Computed values

According to hybrid DFT (HSE06), Ni_Ga in monoclinic gallia (on the Ga site with 6 O neighbours at a mean 2.00 Å, net spin 0 μB at charge +1 and 1 μB at charge 0) (remark: the host also self-traps holes; such energies were too low in their lab check) has a vertical hole photoionization energy of the defect in charge state +1 of 2.07 eV. According to DD-r²SCAN, Sr_Hf-H_i in m-hafnium dioxide (net spin 1 μB at charge +2 and 0 μB at charge +1, in a metastable form at charge +1) (remark: the host also self-traps holes; such values missed their lab check) has a vertical hole photoionization energy of the defect in charge state +2 of 2.29 eV. According to DD-r²SCAN, interstitial Li in alpha-quartz SiO2 in P3221 (net spin 0 μB at charge +1 and 1 μB at charge 0) (remark: one charge is never the lowest (negative U); such values missed their lab check) has a vertical optical ionization energy, electron to the conduction band, initial charge state 0 of 4.64 eV and a vertical luminescence energy for valence-band hole capture, initial defect charge 0 of 5.94 eV. According to hybrid DFT (HSE06), a Tc-for-Ga substitution in indium gallium zinc oxide in No. 10 (with its cations ordered, net spin 2 μB at charge +2 and 3 μB at charge +1) (remark: such energies were too low in their lab check) has a vertical optical ionization energy, electron to the conduction band, initial charge state +1 of 2.27 eV and a vertical luminescence energy for valence-band hole capture, initial defect charge +1 of 0.75 eV. According to HISS, Ge_Si in β-trisilicon tetranitride in P63/m, hexagonal (net spin 0 μB at charge 0 and 1 μB at charge -1) (remark: one charge is never the lowest (negative U); such values missed their lab check) has a vertical optical ionization energy, electron to the conduction band, initial charge state -1 of 2.06 eV and a vertical luminescence energy for valence-band hole capture, initial defect charge -1 of 4.56 eV.